Calculated properties

When MoSe₈Ta₂W (P6̄m2) (-1.6% uniaxial strain along [11-20]) is calculated with rev-vdW-DF2, the calculated band gap Eg is 0.00 eV.
When CdPb₆S₇ (I4/mmm) is calculated with PET-OMat-S (machine-learned potential), the elastic constant C44 is 11.17 GPa, the isotropic Poisson ratio (VRH) is 0.270, the longitudinal sound speed in the polycrystalline material is 3.183 km/s, the isotropic aggregate VS is 1.788 km/s and the Debye temperature (elastic) is 198.9 K.
We ran MACE-MPA-0 (machine-learned potential) on AsFe₃ (Pm3̄m) and found that its mean atomic volume is 12.1 Å³/atom.
When Cd₂ClP (R3m) is calculated with PBEsol, the lowest q = 0 optical phonon frequency ν_opt (minus sign if imaginary) is 33.22 1/cm.
When Au₃Pd₄Ta (I4/mmm) is calculated with MS1, the density of states within about 0.4 eV of the Fermi energy is 0.454 states/eV per atom.
When GeRh₂SiSr (Fmm2) (I4mm order) is calculated with r²SCAN, the density of states within about 0.4 eV of the Fermi energy is 0.314 states/eV per atom.
We ran LDA on O₁₁Sc₂Si₄ (P1̄) and found that its mean atomic volume is 13.7 Å³/atom.
We ran r²SCAN on La6LuSe8 (Fm-3m) and found that its formation enthalpy is -2.24 eV per atom.
When MgB2GeO6 (R-3) is calculated with r²SCAN, the calculated minimum direct energy gap is 5.479 eV.
We ran MN12-SX on Cu₉In₄ (P4̄3m) (at 10 GPa) and found that its density of states within about 0.4 eV of the Fermi energy is 0.135 states/eV per atom.
When TiCoSi (P-62m) (-4.5% biaxial strain in the (10-10) plane) is calculated with HSE06, the density of states within about 0.2 eV of the Fermi energy is 0.359 states/eV per atom.
When NiPRh (P4/nmm) is calculated with PBEsol, the mean atomic volume is 11.7 Å³/atom.
When Al₇PSb₆ (I4̄m2) is calculated with PBEsol, the orientationally averaged effective hole mass (harmonic average) is 0.190 mₑ, the Hill-averaged shear modulus GH is 30.20 GPa, the Hill-averaged Young's modulus is 77.05 GPa, the elastic constant C11 is 103.8 GPa and the elastic constant C12 is 25.71 GPa.
We ran HSE06 on MoPtSi (Cmmm) and found that its calculated band gap Eg is 0.00 eV.
When CsF₆Os (R3̄m) (+1% uniaxial strain along [1-100]) is calculated with OFR2 (remark: doubtful), the CBM effective mass is 5.83 mₑ.
We ran PBEsol+DMFT on Hf₂SSe₅V (Cm) and found that its maximum long-time d-shell magnetic moment in the paramagnetic phase is 1.156 μB, its maximum equal-time d-shell moment is 2.029 μB and its ratio of the quasiparticle effective mass to the band mass is 1.888.
When CuTiV₂ (P4mm) is calculated with PET-OMat-S (machine-learned potential), the Hill-averaged shear modulus GH is 40.83 GPa, the Hill-averaged Young's modulus is 111.3 GPa, the elastic constant C11 is 194.4 GPa, the elastic constant C12 is 121.7 GPa, the elastic constant C13 is 108.7 GPa and the elastic constant C33 is 166.0 GPa.
We ran PBEsol on Br₆RhSr (R3̄m) (remark: without LO-TO splitting) and found that its top zone-centre optical mode is 238 1/cm.
We ran LAK on BCaNO₅ (P3₁21) and found that its CBM effective mass is 1.41 mₑ.
We ran HSE06 on CrPd₈ (I4/mmm) (spins alternating (101) planes) and found that its calculated band gap Eg is 0.00 eV.
We ran PET-OMat-S (machine-learned potential) on Ti2VAu (P4/mmm) and found that its Hill-averaged shear modulus GH is 38.45 GPa, its Hill-averaged Young's modulus is 105.3 GPa, its ΔE (vs. P42/mmc phase) is -15.96 meV atom⁻¹, its isotropic Poisson ratio (VRH) is 0.369, its longitudinal sound speed in the polycrystalline material is 4.569 km/s and its isotropic aggregate VS is 2.079 km/s.
We ran optB88-vdW on Mg₃N₂ (P3̄m1) (+3% biaxial strain in the (11-20) plane, other dimensions held) and found that its calculated minimum direct energy gap is 1.274 eV. In experiments on unstrained Mg3N2 (anti-bixbyite, Ia-3), the band gap is 2.8 eV.
We ran HSE06 on alpha-C₂SiTi₃ and found that its density of states within about 0.4 eV of the Fermi energy is 0.250 states/eV per atom.
When PO2 (I41/amd) is calculated with WC, the density of states within about 0.2 eV of the Fermi energy is 0.297 states/eV per atom.
We ran rVV10 on Fe₄IrTi (F4̄3m) (remark: without LO-TO splitting) and found that its top zone-centre optical mode is 394 1/cm.
When Cl₆Mg₂Mn (C2/m) (spins alternating (010) planes) is calculated with B3PW91, the net magnetic moment μ is 0.00 μB per atom.
We ran HSE06 on CuSiTa (P6₃/mmc) and found that its calculated band gap Eg is 0.00 eV.
When BaCl₄Pb (P4/mmm) is calculated with GW (G0W0@HSE06), the calculated minimum direct energy gap is 5.670 eV.
When Hf4InC2As (P-6m2) is calculated with PBEsol, the formation enthalpy is -0.91 eV per atom.
We ran r²SCAN on Ge₂Ti₃Zr (Fmm2) (+2.4% uniaxial strain along [100]) and found that its calculated band gap Eg is 0.00 eV.
We ran LDA on CdI2-type HfTe₂ and found that its mean atomic volume is 27.4 Å³/atom.
When BiHInK (P3m1) is calculated with r²SCAN, the CBM effective mass is 0.04 mₑ.